DFT results

When Ir3Sc5 in C2/m is calculated with r2SCAN, the Bader volume averaged over Sc sites is 11.5 Å³ and the Bader volume averaged over Ir sites is 32.2 Å³.
We ran r²SCAN+rVV10 on TlRbS2 in I4/mcm and found that its Bader volume averaged over Rb sites is 25.0 Å³, its Bader volume averaged over Tl sites is 23.0 Å³ and its Bader volume averaged over S sites is 31.0 Å³.
When Sr4MnF10 in I4/m is calculated with r²SCAN+U, the B/G ratio is 2.80, the longitudinal sound velocity vL is 5.24 km s⁻¹, the shear wave velocity is 2.58 km s⁻¹, the Debye-averaged speed of sound is 2.89 km s⁻¹, the T_Debye is 348 K and the glass limit of κ_lat is 0.94 W/(m·K).
When PtPd2Mg3Sc3 in P-62m is calculated with r2SCAN, the E_form is -0.72 eV atom⁻¹.
We ran r2SCAN on Rh5Mn4Mg in P4/mmm and found that its product of resistivity and electron mean free path along the least favourable axis is 77.0 ×10⁻¹⁶ Ω m².
We ran r²SCAN+rVV10 shifted to the HSE06 gap on ZnSrRbBr5 in C2/c and found that its n(0) is 1.71, its high-frequency dielectric constant is 2.92, its refractive index n (λ = 589 nm) is 1.74, its long-wavelength birefringence is 0.016, its birefringence at 589 nm is 0.018 and its Abbe number (νd) is 34.
When Au4LaSr3 in Im-3m is calculated with r2SCAN, the average QTAIM charge of Sr is 1.36 e, the average QTAIM charge of La is 1.47 e and the average QTAIM charge of Au is -1.39 e.
We ran r2SCAN on Sn6Nb6Tb in P6/mmm and found that its 450 nm reflectance is 46 %, its 550 nm reflectance is 48 %, its 633 nm reflectance is 52 % and its 650 nm reflectance is 52 %.
We ran r2SCAN on Fe2TaSc in Fm-3m (remark: metallic, and in good metals electrons carry most of the heat) and found that its B/G ratio is 1.41, its longitudinal sound velocity vL is 4.82 km s⁻¹, its shear wave velocity is 2.91 km s⁻¹, its Debye-averaged speed of sound is 3.22 km s⁻¹, its T_Debye is 394 K and its glass limit of κ_lat is 1.0 W/(m·K).
We ran r²SCAN+SOC on C14H14O4 in P-1 and found that its Eg (r2SCAN+SOC) is 2.74 eV.
When V4SiC3 in P6_3/mmc is calculated with r2SCAN, the ħω_p (intraband, unscreened) is 3.74 eV, the minimum unscreened ħω_p over polarizations is 3.55 eV, the lowest bulk plasmon energy is 13.27 eV, the αs (opaque sample) is 42 %, the luminous transmittance of a 10 nm thick film is 26 % and the width of the hyperbolic region is 0.00 eV.
When BaCaMgSb2 in Cmc21 is calculated with r²SCAN+rVV10, the electron density-of-states effective mass is 0.42 mₑ, the effective DOS Nc (T = 300 K) is 6.9e+18 per cm³, the energy of the next conduction band above the lowest one is 1.26 eV, the hole effective mass is 0.35 mₑ, the DOS effective mass m*_DOS (holes) is 0.46 mₑ and the effective density of states at the valence band edge at 300 K is 7.8e+18 per cm³.
When Ag13(AsO4)3I4 in P21/m is calculated with r2SCAN, the 4d-projected electron count per Ag site in the occupied bands is 9.9, the centre of gravity of the occupied Ag 4d states with respect to the top of the valence band is -2.51 eV, the 4s-projected electron count per As site in the occupied bands is 0.5, the centre of gravity of the occupied As 4s states with respect to the top of the valence band is -9.38 eV, the 4p-projected electron count per As site in the occupied bands is 1.2 and the centre of gravity of the occupied As 4p states with respect to the top of the valence band is -5.72 eV.
We ran r²SCAN+rVV10 on TlK2Rb3Cl6 in C2/m and found that its shortest K–Cl distance is 3.14 Å, its shortest Tl–Cl distance is 3.19 Å and its shortest Rb–Cl distance is 3.23 Å.
When CrMnRh6 in P4/mmm is calculated with r2SCAN, the mean atomic volume is 13.7 Å³/atom.
We ran r²SCAN+U on KV2P3O12 in Cc and found that its shortest P–O distance is 1.52 Å, its shortest V–O distance is 1.84 Å and its shortest K–O distance is 2.71 Å.
We ran r2SCAN on La2Mg6Zn3 in P-62m and found that its 5d-projected local density of states at the Fermi level per eV per lanthanum atom is 1.42, its 4f-projected local density of states at the Fermi level per eV per lanthanum atom is 0.11 and its 3d-projected local density of states at the Fermi level per eV per zinc atom is 0.008.
When CuPtMgSc in F-43m is calculated with r2SCAN, the real part of the dielectric function at 633 nm is -6.7 and the imaginary part of the dielectric function at 633 nm is 5.4.
We ran r2SCAN on YScPdAu in F-43m and found that its ε2^inter(0.5 eV) is 26, its ε2^inter(0.75 eV) is 15, its ε2^inter(1 eV) is 9.3, its ε2^inter(1.25 eV) is 6.0, its ε2^inter(1.5 eV) is 6.9 and its ε2^inter(2 eV) is 7.2.
We ran r²SCAN+rVV10 on ZrCa6Se8 in Fm-3m and found that its B0 is 48 GPa.
We ran r2SCAN on ZrCu2Na2S4 in C2/m and found that its B/G ratio is 2.36, its longitudinal sound velocity vL is 4.64 km s⁻¹, its shear wave velocity is 2.42 km s⁻¹, its Debye-averaged speed of sound is 2.70 km s⁻¹, its T_Debye is 304 K and its glass limit of κ_lat is 0.75 W/(m·K).
When MgSiAsP in I2_12_12_1 is calculated with r2SCAN, the electron effective mass me* along the a direction is 0.34 mₑ, the effective mass of electrons along the crystallographic b axis is 0.35 mₑ and the electron effective mass along the c axis is 0.39 mₑ.
When NiTaGe in P4/nmm is calculated with r2SCAN, the magnitude of the Ni spin magnetic moment with spin-orbit coupling is 0.40 Bohr magnetons.
When C12H14Cl2N2Pd in P-1 is calculated with r²SCAN+rVV10 shifted to the HSE06 gap, the n(0) is 1.82, the high-frequency dielectric constant is 3.30, the refractive index n (λ = 589 nm) is 1.86, the long-wavelength birefringence is 0.232, the birefringence at 589 nm is 0.253 and the Abbe number (νd) is 26.